methylated a-SiO2 slab modeling SiOCH, bearing 2.8 Si-CH3 groups and 1.4 OH groups per nm², reaction O-H* + Ru(chd)(CO)3 → O-Ru(CO)3(chd·H)* (Ru(chd)(CO)3 = tricarbonyl(1,3-cyclohexadiene)ruthenium) at a full inhibitor layer of butylphosphonic acid (bound by BuPO3H2 + OH* → PC4H10O3* + H2O; 0.7 per nm²), slab cell with a surface area of 1.45 nm²
functional: optB88-vdW//r²SCAN+rVV10
remark: not checked against measurements; a higher saddle may lie on the way; an unconfirmed saddle; one patch of a glass that a learned potential made; the slab may have a lower form
apparent activation energy relative to the separated reactants: 2.25 eV
reaction barrier from the adsorbed state: 3.14 eV
ΔE_TS, inhibited minus uninhibited surface, each at its best site: 1.88 eV